First-principles data

Q: What does vdW-DF-cx give for La4Ni3PtSn2 (space group Cm, #8) (remark: doubtful: it includes the strain energy of another functional's geometry)?
A: The ΔH_mix relative to La2Ni2Sn (Cmmm) and La2Pt2Sn (Cmmm) is -4.018 meV per atom.